GeSiCSn in Pmm2, (010) surface, 16.9 Å film; r2SCAN+D3(BJ); WF: 4.59 eV
(110)-oriented half-Heusler HfRhAs surface in F-43m, 8.5 Å film; GGA-PBEsol; WF: 4.03 eV